At the G0W0@ωB97X-D3(BJ)//ωB97X-D3(BJ) level, gaseous Ni(acac) (name: (acetylacetonato)nickel) (remark: not checked against measurements) shows an electron binding energy of occupied level 25, numbered downward from the highest with degenerate levels taken together of 19.2 eV, an electron binding energy of occupied level 26, numbered downward from the highest with degenerate levels taken together of 22.4 eV, an electron binding energy of occupied level 27, numbered downward from the highest with degenerate levels taken together of 23.8 eV, an electron binding energy of occupied level 28, numbered downward from the highest with degenerate levels taken together of 24.5 eV and an electron binding energy of occupied level 29, numbered downward from the highest with degenerate levels taken together of 31.3 eV.
According to G0W0@ωB97X-D3(BJ)//ωB97X-D3(BJ), gaseous CoCp(PF3) (name: (cyclopentadienyl)(trifluorophosphine)cobalt) (remark: not checked against measurements) has an electron binding energy of occupied level 25, numbered downward from the highest with degenerate levels taken together of 18.1 eV, an electron binding energy of occupied level 26, numbered downward from the highest with degenerate levels taken together of 18.3 eV, an electron binding energy of occupied level 27, numbered downward from the highest with degenerate levels taken together of 19.3 eV, an electron binding energy of occupied level 28, numbered downward from the highest with degenerate levels taken together of 22.4 eV, an electron binding energy of occupied level 29, numbered downward from the highest with degenerate levels taken together of 22.5 eV and an electron binding energy of occupied level 30, numbered downward from the highest with degenerate levels taken together of 27.0 eV.
According to G0W0@ωB97X-D3(BJ)//ωB97X-D3(BJ), gaseous Cr(CO)4(SMe2) (name: tetracarbonyl(dimethyl sulfide)chromium) (remark: not checked against measurements) has an electron binding energy of occupied level 25, numbered downward from the highest with degenerate levels taken together of 34.1 eV.
According to G0W0@ωB97X-D3(BJ)//ωB97X-D3(BJ), gaseous iPr-fmd (name: the neutral radical of the N,N'-diisopropylformamidinato ligand) (remark: not checked against measurements) has an electron binding energy of occupied level 25, numbered downward from the highest with degenerate levels taken together of 27.3 eV and an electron binding energy of occupied level 26, numbered downward from the highest with degenerate levels taken together of 29.2 eV.
At the G0W0@ωB97X-D3(BJ)//ωB97X-D3(BJ) level, gaseous Rh(EtCp)(C2H4)2 (name: (ethylcyclopentadienyl)bis(ethylene)rhodium) (remark: not checked against measurements) shows an electron binding energy of occupied level 25, numbered downward from the highest with degenerate levels taken together of 20.4 eV, an electron binding energy of occupied level 26, numbered downward from the highest with degenerate levels taken together of 22.4 eV, an electron binding energy of occupied level 27, numbered downward from the highest with degenerate levels taken together of 23.6 eV, an electron binding energy of occupied level 28, numbered downward from the highest with degenerate levels taken together of 24.7 eV and an electron binding energy of occupied level 29, numbered downward from the highest with degenerate levels taken together of 27.0 eV.
According to G0W0@ωB97X-D3(BJ)//ωB97X-D3(BJ), gaseous Co(CO)(NO)(py) (name: carbonyl(nitrosyl)(pyridine)cobalt) (remark: not checked against measurements; spin-contaminated) has an electron binding energy of occupied level 25, numbered downward from the highest with degenerate levels taken together of 15.3 eV, an electron binding energy of occupied level 26, numbered downward from the highest with degenerate levels taken together of 15.6 eV, an electron binding energy of occupied level 27, numbered downward from the highest with degenerate levels taken together of 15.9 eV, an electron binding energy of occupied level 28, numbered downward from the highest with degenerate levels taken together of 16.0 eV, an electron binding energy of occupied level 29, numbered downward from the highest with degenerate levels taken together of 17.1 eV and an electron binding energy of occupied level 30, numbered downward from the highest with degenerate levels taken together of 17.3 eV.